Simulation summary

formula & symmetry & system & functional & average outward breathing displacement of the defect's nearest neighbours [Å] & largest displacement of a host atom [Å] \\
\hline
SnSi₂Ge₃ & P3m1 & neutral Si-on-Ge antisite (SiGe) (next to 4 Ge), 24-atom cell & PBEsol & -0.037 & 0.044 \\
MoWS₄ & P-3m1 & neutral S-on-Mo antisite (SMo), 48-atom cell & PBE+D3(BJ) & 0.018 & 0.053 \\
Sr2Ta2O7 & Fd-3m & neutral O vacancy (next to 4 Sr), 44-atom cell & PBE & 0.048 & 0.072 \\
AlInZnO₄ & Imma & neutral Zn-on-Al antisite (ZnAl), 28-atom cell & PBEsol & 0.122 & 0.130 \\
InGa5As6 & P1 & neutral As vacancy (site 4 of 6), 24-atom cell & r²SCAN & -0.061 & 0.489 \\
wurtzite beryllium oxide & - & neutral Be vacancy (VBe), under +2.4% of biaxial strain in the (0001) plane, 36-atom cell & PBE & 0.203 & 0.220 \\
Al₂InN₃ & Cm & neutral In vacancy (VIn) (site 1 of 2), 36-atom cell & PBE & 0.071 & 0.110 \\
SnZnTi₆ & P-6m2 & neutral Ti vacancy (VTi) (site 2 of 2), 24-atom cell & PBEsol & -0.015 & 0.092 \\
boron nitride & P-6m2 & neutral N vacancy (VN) (site 2 of 2), 36-atom cell & rev-vdW-DF2 & -0.078 & 0.078 \\
GaTi₂ & P6₃/mmc & neutral Ti vacancy (VTi) (11-fold site), 36-atom cell & PBEsol & -0.059 & 0.162 \\
Hf2ZrS6 & P-3m1 & neutral S-on-Zr antisite, 36-atom cell & PBE+D3(BJ) & -0.063 & 0.223 \\
Ga₄PAs₃ & Amm2 & neutral P-on-Ga antisite (PGa) (next to 4 As), under -1.5% of biaxial strain in the (001) plane, 48-atom cell & PBEsol & -0.016 & 0.042 \\
LaCu2 & P6/mmm & neutral Cu vacancy, 36-atom cell & PBEsol & 0.010 & 0.055 \\
CuAu-ordered Ga₂PAs & - & neutral As vacancy (VAs), 32-atom cell & PBEsol & -0.328 & 0.450 \\
PtHfSi & Pnma & neutral Pt-on-Si antisite (PtSi), 24-atom cell & PBEsol & 0.041 & 0.181 \\
MgLi₇ & P-6m2 & neutral Li vacancy (VLi) (site 3 of 3), 48-atom cell & PBEsol & -0.034 & 0.092 \\
Li₃SbTe₄ & P-43m & neutral Te-on-Sb antisite (TeSb), 32-atom cell & PBE & 0.073 & 0.073 \\
WNbO4 & P-6m2 & neutral O vacancy (next to 3 W), 24-atom cell & PBE+D3(BJ) & -0.014 & 0.042 \\
Pd₂BaAs₂ & P4/mmm & neutral As-on-Pd antisite (AsPd), 30-atom cell & r²SCAN & 0.173 & 0.177 \\
Pt₂SSe₃ & P-3m1 & neutral Pt vacancy (VPt) (site 1 of 3), 36-atom cell & PBE+D3(BJ) & 0.029 & 0.123 \\
Al₃N₂P & P3m1 & neutral N vacancy (VN) (site 1 of 4), 36-atom cell & r²SCAN & 0.023 & 0.186 \\
Co₂GeSi & P2₁ & neutral Co vacancy (VCo) (next to 6 Co, 3 Ge and 4 Si), 32-atom cell & PBEsol & -0.040 & 0.113 \\
CuBi & P6₃/mmc & neutral Bi-on-Cu antisite (BiCu), 32-atom cell & r²SCAN & 0.233 & 0.267 \\
Mo₂W₂S₇Se & Pm & neutral S-on-Mo antisite (SMo) (next to 6 S), 24-atom cell & PBE+D3(BJ) & 0.022 & 0.057 \\
Al₃GaZn₂O₈ & R-3m & neutral Ga-on-Zn antisite (GaZn), 28-atom cell & PBEsol & -0.011 & 0.029 \\
Mo4S5Se3 & P3m1 & neutral S vacancy (site 4 of 5), 36-atom cell & PBE+D3(BJ) & 0.001 & 0.076 \\
CdMgS2 & P3m1 & neutral Mg vacancy, 36-atom cell & PBE & 0.085 & 0.149 \\
SnZrSe₄ & Imma & neutral Se vacancy (VSe) (next to 2 Sn and 1 Zr), 24-atom cell & PBE & 0.321 & 0.504 \\
Nb₂Ta₃C₅ & C2/m & neutral Nb vacancy (VNb), 30-atom cell & r²SCAN & 0.039 & 0.135 \\
tantalum diarsenide & C2/m & neutral Ta vacancy (VTa), 36-atom cell & r²SCAN & -0.002 & 0.109 \\
AlInS₃ & R-3 & neutral In vacancy (VIn), 30-atom cell & PBE & 0.025 & 0.138 \\
anduoite (ruthenium diarsenide) & - & neutral Ru vacancy (VRu), 24-atom cell & r²SCAN & -0.061 & 0.151 \\